First-principles data

Calculations on MgNaI₃ (#161) (temperature: 300) with Boltzmann equation in PET-MAD, on a structure that the potential relaxed and DFT didn't yield an average phonon broadening relative to mode frequency at room temperature from the BTE with a machine-learning force field of 10.40 %.